Calculated properties

Mn2Ga2Se5, 2D sheet, bilayer, 0° twist, Se over deeper-lying Se
functional: BEEF-vdW
work function Φ: 4.31 eV

Ba4ZnCd [P4/nmm], 2 + 2 superlattice
functional: TASK
mean density of states in a window of roughly ±0.4 eV centred on EF: 0.829 states/eV per atom

ordered In0.5Ga0.5As0.5Sb0.5 [P222_1, No. 17]
functional: r2SCAN
E_f: -0.28 eV per atom

CaTlSCl, sheet
functional: LDA
remark: doubtful: it includes the strain energy of another functional's geometry
E_f: -1.62 eV per atom

ordered Ga0.5Al0.5P0.75Sb0.25 [P3m1, No. 156]
functional: r2SCAN
E_f: -0.48 eV per atom

ordered PbSnTe0.5S0.5Se [Cm, No. 8], 2:2 superlattice
functional: rev-vdW-DF2
mean atomic volume: 28.6 A^3/atom

Cu4NiAg [Amm2, No. 38]
functional: rMS-RPBEl
remark: doubtful: it includes the strain energy of another functional's geometry
E_f: 0.09 eV per atom

TaSbRh6 [P4/mmm, No. 123], 2:2 superlattice
functional: SevenNet-0 (machine-learned potential)
E_f: -0.45 eV per atom

Pb2Mg2Sn2Te3Se3 [Pc], 2 + 2 superlattice
functional: r2SCAN
remark: doubtful: it includes the strain energy of another functional's geometry
E_f: -0.66 eV per atom

CoCuF4 [Cmmm, No. 65], 1:1 superlattice
functional: TPSS
magnetization M: 0.67 μ_B/atom

MnCo2 [Fmmm, No. 69]
functional: PBEsol
remark: doubtful
magnetization M: 1.68 μ_B/atom

Ti4CrWAl4 [P4/m, No. 83]
functional: OFR2
magnetization M: 0.28 μ_B/atom

MgZrCo4 [F-43m, No. 216]
functional: EAM (force field)
K0: 158 GPa

ordered LaZr0.5Ti0.5Ge [P-4m2, No. 115]
functional: r2SCAN
mean atomic volume: 24.5 A^3/atom

Sb3Te2 [R-3m, No. 166]
functional: WC
mean density of states in a window of roughly ±0.4 eV centred on EF: 0.528 states/eV per atom

ordered NiZn0.5Hg0.5Ga [Pmmm, No. 47], 1:1 superlattice
functional: r²SCAN+rVV10
remark: doubtful: the average over energy may be far from the value at the Fermi level itself, and can even change the other way
mean density of states in a window of roughly ±0.4 eV centred on EF: 0.388 states/eV per atom